Simulation summary

| Compound | Space group | Case | Method | Result |
|---|---|---|---|---|
| sulfur(IV) oxide | Aea2 | under uniaxial strain of +1.6% in the [100] direction | HSE06+D3 | calculated direct gap E<sub>g</sub>,dir 5.187 eV; median optical transition energy 11.69 eV |
| LiTiRhSn | F-43m | - | PBEsol | shear modulus (VRH average) 66.26 GPa; isotropic Young's modulus in the Voigt–Reuss–Hill (VRH) scheme 171.6 GPa; elastic tensor component C<sub>11</sub> 195.2 GPa; elastic tensor component C<sub>12</sub> 112.0 GPa; elastic tensor component C<sub>44</sub> 90.47 GPa |